Simulation summary

The (11-20) facet of Mg3Y4Bi intermetallic (R-3m) (10.6-Å-thick slab) was studied in r²SCAN+SOC, where its mean density of states in a window of roughly ±0.2 eV centred on E_F equals 0.913 states/eV per atom.
Within HISS, the (100) facet of iron cobalt germanide (Fe2Co5Ge) (Pbam) (12.2-Å-thick slab) is found to have a magnetic moment of 1.89 μB/atom.